We ran DFT (r2SCAN) on Ru (Fm-3m) (under a constant hydrostatic tension of 2 GPa, in tension along [100], other stresses relaxed, stress and strain counted from the hydrostatic state) (remark: past the first instability in r2SCAN) and found that its interatomic distance for the most elongated Ru–Ru neighbor pair under 22.5% tensile strain is 2.941 angstrom, its interatomic distance for the most elongated Ru–Ru neighbor pair under 25% tensile strain is 2.973 angstrom, its interatomic distance for the most elongated Ru–Ru neighbor pair under 27.5% tensile strain is 3.006 angstrom and its interatomic distance for the most elongated Ru–Ru neighbor pair under 30% tensile strain is 3.040 angstrom.